Task: estimate the r2SCAN meta-GGA result for the (11-20) facet of Cu3AgPt (space group R3m) (slab thickness = 8.2 Å).
Answer: WF 4.42 eV

Task: estimate the GGA-PBEsol result for the (010) facet of Mo2WTaSi8 (space group Cmm2) (slab thickness = 11.8 Å).
Answer: WF 4.46 eV

Q: What does SCAN give for a two-dimensional (2D) nanosheet of PtSnNbS6 (remark: doubtful)?
A: The WF is 5.04 eV.

Q: What does r2SCAN meta-GGA give for the (100) surface of Co2GeSi (space group P21) (9.1 Å film)?
A: The WF is 4.58 eV.

Task: estimate the GGA-PBEsol result for the (100) facet of V2Nb2CN3 (space group Imm2) (slab thickness = 5.7 Å).
Answer: WF 4.07 eV

Task: estimate the GGA-PBEsol result for a (001) thin film of Cu3Ni2 (around 12 Å thick, {110} surface in the parent cubic setting).
Answer: WF 4.81 eV

Task: estimate the GGA-PBE result for the (11-20) facet of InTaS2 (space group P-6m2) (slab thickness = 8.2 Å).
Answer: WF 4.09 eV

Task: estimate the DFT-LDA result for the (11-20) surface of silver subfluoride (Ag2F) (space group P-3m1) (4.4 Å film).
Answer: WF 4.81 eV

Q: What does PBE+D3(BJ) give for a two-dimensional (2D) nanosheet of SnTiSe4 (space group P2/m) (2-layer-thick film)?
A: The WF is 5.73 eV.

Task: estimate the GGA-PBE result for the (11-20) facet of Pb2STe (space group R-3m) (slab thickness = 6.7 Å).
Answer: WF 4.41 eV

Task: estimate the GGA-PBEsol result for the (100) facet of WHf (space group Cmmm) (slab thickness = 6.7 Å).
Answer: WF 3.67 eV

Task: estimate the GGA-PBEsol result for the (11-20) facet of CuNi (space group P-6m2) (slab thickness = 4.9 Å).
Answer: WF 4.67 eV